DFT results

We ran DFT-r2SCAN on an O atom (bonded to 1 In, 1 Ga and 1 Zn; 3.99 Å from the defect) at interstitial H (charge +1; as a hydroxyl; nearest metals Zn at 2.4 Å, Zn at 2.6 Å, In at 2.7 Å, Ga at 3.0 Å and In at 3.0 Å) in non-crystalline InGaZnO4 formed by cooling at 270 kelvin per picosecond (remark: not checked against measurements; a learned potential made the glass; includes a lasting rearrangement of the glass; without the cell's charged background, about 0.2 eV higher per unit of positive charge; with the core hole its sign may differ) and found that its initial-state O 1s core-level binding energy shift relative to the O average in the defect-free film is 0.20 eV and its initial-state chemical shift of the O 1s XPS binding energy from the same atom's defect-free value is 0.23 eV.